| Crystal | Symmetry | System | Theory | Remark | Result |
|---|---|---|---|---|---|
| LaAgOSe | P4/nmm | - | r2SCAN | - | strongest infrared line 288 cm-1; strongest infrared line's intensity 1449 km/mol; total infrared intensity 2732 km/mol; highest polar longitudinal frequency 524 cm-1 |
| CoIn2O4 | Fd-3m | - | r²SCAN+U | - | rms displacement along one axis at 0 K (Co) 0.041 Å; rms displacement along one axis at 0 K (In) 0.033 Å; rms displacement along one axis at 0 K (O) 0.053 Å |
| ordered Mg0.25Zn0.75S | P-43m | - | r2SCAN | - | rms displacement along one axis at 298 K (Mg) 0.105 Å; rms displacement along one axis at 298 K (Zn) 0.105 Å; rms displacement along one axis at 298 K (S) 0.094 Å |
| Ca3Al3N5 | P-1 | at 300 K | r2SCAN | - | median free path (heat carriers) 52 nm; median speed (heat carriers) 4.5 km/s; median lifetime (heat carriers) 9.7 ps |
| KMnSb | P4/nmm | - | r²SCAN+rVV10 | - | rms displacement along one axis at 298 K (K) 0.135 Å; rms displacement along one axis at 298 K (Mn) 0.113 Å; rms displacement along one axis at 298 K (Sb) 0.107 Å |
| Ag2ZrTe3 | C2/m | - | r²SCAN + spin-orbit coupling | The undoped crystal's own electrons and holes change the coefficient by 10 μV/K or more up to 10¹⁹ per cm³ at 600 K and up to 10²⁰ at 900 K, and the second set's often at heavier doping and lower temperature too. Those values hang on the gap, and on giving electrons and holes the same relaxation time. r2SCAN usually makes a gap too narrow. HSE06 gives these bands a gap of 0.77 eV | undoped conductivity over relaxation time (third, 300 K) 0.00016 ×10¹⁸ per Ω m s; undoped conductivity over relaxation time (third, 600 K) 0.042 ×10¹⁸ per Ω m s; undoped conductivity over relaxation time (third, 900 K) 0.31 ×10¹⁸ per Ω m s |
| PtSeS | P3m1 | at 300 K | r²SCAN+rVV10 | - | frequency below which heat is carried in 100 nm grains (50%) 84 cm-1; frequency below which heat is carried in 100 nm grains (90%) 134 cm-1 |
| ScSb3Te6 | R-3m | - | r²SCAN+rVV10 | - | rms displacement along one axis at 0 K (Sc) 0.051 Å; rms displacement along one axis at 0 K (Sb) 0.044 Å; rms displacement along one axis at 0 K (Te) 0.041 Å |